Calculated properties

According to r²SCAN ΔSCF on r²SCAN+rVV10 geometries, a surface Hf atom (bonded to 6 O, and to N of the adsorbate; 1.9 Å below the adsorbate-free surface's top heavy atom) beside reacted Sn(NMe2)4 (turned into C8H25N4Sn (with H from the slab, on Hf and O)) on hydroxylated m-HfO2(-111) with 2.3 terminal OH, 2.3 bridging OH and 2.3 H2O per nm² (surface coverage 0.76 nm⁻²) (remark: its lab check passed, but had no case like this; its calibration, in a metal, may not carry over; other products may be lower; less sure for a transition metal in a compound) has a Hf 4f7/2 binding energy (referenced to the vacuum level of the adsorbate-free surface, calibrated to one measured line) of 20.91 eV.